Computed values

Substitutional Mg on the Cu site at the maximum of the generalized stacking fault energy (GSFE) curve for 1/6[11-2] slip on the (111) plane in Cu in Fm-3m, No. 225 was studied in RPBE on r²SCAN geometries (remark: not checked against measurements), where its ΔE_seg (site adjacent to the fault plane, nearest position, negative = segregation favored) equals -0.064 eV.
La on Hf's site next to a vacancy of O in monoclinic HfO2 in P21/c (charge -2, spin 1/2, on the O site with 3 Hf at a mean 2.08 Å, about C1 symmetry, nucleus: La with 7 O at 2.25 to 3.15 Å, part of the defect, 3.49 Å from the atom with the most spin) was studied in r²SCAN on HSE06 geometries (remark: hardly checked against measurements for such a metal; the isotropic part lacks core polarization), where its isotropic hyperfine constant a_iso of ¹³⁹La equals -33.1 MHz and its lanthanum-139 axial hyperfine parameter b (with A∥ = a + 2b) equals 6.15 MHz.